HSE06+D3(BJ)//r2SCAN+rVV10 predicts that a single Mo adatom on monolayer h-BN under 1.5% of biaxial tension (remark: the same calculation in r2SCAN+rVV10 missed its lab check on metal adatoms) has an E_ads (vs. isolated atom, negative = bound) of -0.373 eV.

RPBE predicts that the Cu monomer on Al(111) with a quarter of the first-layer atoms replaced by Ni (remark: the same calculation in r2SCAN+rVV10 missed its lab check on metal adatoms; the adatom is only metastable, as it can enter the surface; a lower site may have been missed; the adatom is metastable, as it's lower once it enters or rearranges the surface; the clean slab's structure differs between functionals; the added element's arrangement is assumed) has an E_ads (vs. isolated atom, negative = bound) of -4.031 eV.

RPBE predicts that an isolated Sn adatom on Ru(0001) (remark: the same calculation in r2SCAN+rVV10 missed its lab check on metal adatoms) has an E_ads (vs. isolated atom, negative = bound) of -3.875 eV.

RPBE gives a single W adatom on Ru_1ML/W(110) (pseudomorphic) (remark: the same calculation in r2SCAN+rVV10 missed its lab check on metal adatoms; a lower site may have been missed; the adatom is metastable, as it's lower once it enters or rearranges the surface; the clean slab's structure differs between functionals; the added element's arrangement is assumed) an E_ads (vs. isolated atom, negative = bound) of -6.215 eV.

r2SCAN+rVV10 gives a single Mo atom adsorbed on a pseudomorphic Ru bilayer on Pt(111) (remark: this method missed its lab check on metal adatoms; the program warned about an electronic state; the added element's arrangement is assumed) an E_ads (vs. isolated atom, negative = bound) of -4.900 eV.

r2SCAN+rVV10 predicts that a lone Ni atom adsorbed on Ti(0001) with both in-plane lattice constants expanded by 1.5% (remark: this method missed its lab check on metal adatoms; the adatom is metastable, as it's lower once it enters or rearranges the surface) has an E_ads (vs. isolated atom, negative = bound) of -4.462 eV.

rev-vdW-DF2 predicts that a single Pt adatom on clean MgO(100) (remark: the same calculation in r2SCAN+rVV10 missed its lab check on metal adatoms) has an E_ads (vs. isolated atom, negative = bound) of -2.654 eV.

RPBE gives an isolated P adatom on Mo(211) (remark: not checked against measurements) an E_ads (vs. isolated atom, negative = bound) of -5.444 eV.